- a single W adatom on Al(111) with In in a quarter of its top layer: PBEsol (remark: not checked against measurements; the adatom is metastable, as it's lower once it enters or rearranges the surface; functionals disagree on its spin; the added element's arrangement is assumed) exchange-mechanism migration barrier of the adatom at the surface 0.673 eV